Computed values

Task: estimate the HSE06 on r2SCAN geometries result for an O atom (bonded to 2 Ga at 1.77 to 1.78 Å) in amorphous Ga-Zn oxide (Ga:Zn = 1:1) (defect-free, quenched sample 8) (remark: such values missed their lab check; a learned potential made the glass).
Answer: quadrupole coupling C_Q of ¹⁷O -6.56 MHz

Q: What does HSE06 on r2SCAN geometries give for a Ga atom (bonded to 4 O at 1.82 to 1.87 Å) (the higher in coupling of 2 such) in non-crystalline In-Ga oxide of metal composition In:Ga = 1:5 (sample 3, generated by quenching, no defect introduced) (remark: such values missed their lab check; a learned potential made the glass)?
A: The quadrupole coupling C_Q of ⁷¹Ga is 12.8 MHz.

Task: estimate the GGA-PBEsol result for the band of the Ga-O stretch of OH bonded to Ga (the lower in wavenumber of 2 such; one mode per cell) at the reacting site before the step O-ZrCl3* + H2O → O-ZrCl2(OH)* + HCl (earlier: ZrCl4 binds at O-H and loses Cl as HCl) on amorphous InGaZnO4 with 6.9 OH per nm² (1.2 nm² cell) (remark: such values missed their lab check in r2SCAN+rVV10; one small patch, and a learned potential made the glass; other bonds also changed, which the equation doesn't show).
Answer: harmonic wavenumber 610 cm-1

Q: What does HSE06 ΔSCF on r2SCAN+rVV10 geometries give for a surface Al atom (bonded to F and 3 N; 1.8 Å below the adsorbate-free surface's top heavy atom; Al-F 1.66 Å, Al-N 1.88 to 1.91 Å) beside intact adsorbed Hf(NMe2)4 on AlN(0001), with three F for every four top Al atoms (coverage 1.00 per nm²) (remark: its lab check passed, but had no case like this; the slab has an unscreened polarization field; partly dissociated, with a bond stretched by over 18%; the slab's own field lowers the top's lines by roughly 0.55 eV against the substrate's; its calibration, in a metal, may not carry over; a bond of the surface opens)?
A: The core-level Al 2p3/2 binding energy (from the vacuum level of the adsorbate-free surface, calibrated to one measured line) is 79.67 eV.

Task: estimate the r²SCAN result for an In atom (bonded to 5 O; 3.78 Å from the defect) at an O vacancy with one H 3.7 Å away (charge +1; as H on metal; the missing O was bonded to 3 In and 1 Zn; the metals nearest to the vacant site are Zn at 1.6 Å, In at 2.1 Å, In at 2.6 Å, Zn at 3.0 Å and In at 3.0 Å) in amorphous In-Ga-Zn-O (In:Ga:Zn = 5:1:3) (remark: such values missed their lab check, which had only other elements; a learned potential made the glass).
Answer: quadrupole coupling C_Q of ¹¹⁵In -219 MHz and field-gradient asymmetry η 0.36

Q: What does r2SCAN+rVV10 give for a freestanding HfO2 membrane with (011) faces and 8 cation layers, derived from the polar oIII polymorph (Pca2_1) ([001] polar axis, 1×2 in-plane cell, 3 F⁻ per 74 Å² cell added to the positive side, each paired with one F replacing O on the negative side) (remark: not checked against measurements; the bare film is only metastable; it may have no barrier to the lower form; only metastable)?
A: The change in ionisation energy from the bare film (from the bulk band edge, mean of both faces) is 0.99 eV.

Task: estimate the ωB97M-V/SMD//B3LYP-D4 result for the aqueous cleavage of the Ta-O bond of TaO(OH)2-OTaO(OH)2 (a cluster model of Ta2O5) by acetic acid (3 further explicit waters, etchant at 1 mol/L, a path on which the metal first binds the new group) (remark: this method missed its lab check; includes the metal's uptake of water; the metal may hold too few waters; forms with a further bridge, which can be much lower, were left out).
Answer: Gibbs energy of the fourth transition state relative to the separated reactants (Ta-O breaks, 25 °C) -51.7 kJ/mol and Gibbs energy of the product complex relative to the separated reactants (25 °C) -69.0 kJ/mol

Task: estimate the r²SCAN result for Cr at the Σ5 (001) twist GB in bcc Mo (on the most open Mo site of the GB, 1 solute/0.99 nm²) (remark: this method missed its lab check).
Answer: segregation energy from a substitutional site in bulk Mo (negative if bound) -0.04 eV

Task: estimate the optB88-vdW//rev-vdW-DF2 result for the reaction Al(Me-amd)(CH3)* → Al(Me-amd)* + CH3* on Al-terminated NiAl(100) (Me-amd: N,N'-dimethylacetamidinate) (remark: this method puts whole depositions too far uphill).
Answer: reaction energy (each species adsorbed separately) 0.03 eV

Task: estimate the r2SCAN+rVV10 result for a neutral Sn atom on Al's site in adsorbate-free AlN(10-10) (1.23 nm² simulation cell) (remark: the reference's carrier lies at the surface, so it depends on that one's depth).
Answer: Bader charge of the Sn atom (in the top atomic layer) 1.47 e, Bader charge of the Sn atom (in the second atomic layer) 2.05 e, Bader charge of the Sn atom (in the third atomic layer) 2.00 e, Bader charge of the Sn atom (in the fourth atomic layer) 2.04 e and Bader charge of the Sn atom (in the sixth atomic layer) 2.05 e

Task: estimate the r2SCAN ΔSCF result for the complex formed by B-site Mg and B-site Mg in h-BN [P63/mmc, no. 194] (at the measured lattice, charge -2, atom: Mg with 3 N at 1.88 to 2.00 Å, part of the defect) (remark: such values missed their lab check, which had only other elements; the frozen core may make Mg's shifts 10 to 20% too large).
Answer: core-level Mg 2p binding-energy shift (relative to Mg on B's site at charge -1) 0.26 eV, initial-state part of the Mg 2p shift (relative to Mg on B's site at charge -1) 0.18 eV and final-state (screening) part of the Mg 2p shift (relative to Mg on B's site at charge -1) 0.08 eV

Q: What does r²SCAN give for the (111) surface of GaP [F-43m] (18.9 Å slab, with a stepped cut in a cell of 7.71 × 7.71 Å at 60°, on one of the slab's two faces, for the P atom 0.16 Å below the outermost atom) (remark: may depend on the slab's thickness)?
A: The Bader charge is -0.94 e and the shortest P-Ga distance is 2.395 Å.